Calculated properties

compound, space group, functional, temperature coefficient of resistivity at 300 K [% per K], ρ(77 K) [μΩ-cm], lowest 8 nm nanowire resistivity among the three axes at 300 K [μΩ-cm], current-weighted MFP at 300 K [nm], Drude scattering time τ at 300 K [fs], electronic contribution to the thermal conductivity at 300 K (Wiedemann–Franz law) [W/mK]
hexagonal Hf₂GaC, "P6₃/mmc, hexagonal", r²SCAN, 0.37, 3.4, 25, 9.8, 14, 38
tetragonal HoNi₄As₂, "P4₂/mnm, tetragonal", r²SCAN, 0.36, 5.9, 33, 4.8, 15, 19